PBEsol run on Cu (space group Fm-3m, No. 225), Y_Cu at the 60° 1/2⟨110⟩ dislocation, Burgers vector b = 1/2⟨110⟩, ξ = ⟨110⟩, glide on (111), linear defect density of 1 per 7.6 Å finished: nearest-neighbor distance of Y in the bulk = 2.6 Å, q_Löwdin(Y), bulk = -0.84 e
PBEsol run on W (space group Im-3m, No. 229), Y_W at the 1/2⟨111⟩ screw dislocation, Burgers vector b = 1/2⟨111⟩, ξ = ⟨111⟩, linear defect density of 1 per 8.2 Å finished: nearest-neighbor distance of Y in the bulk = 2.79 Å, q_Löwdin(Y), bulk = -0.44 e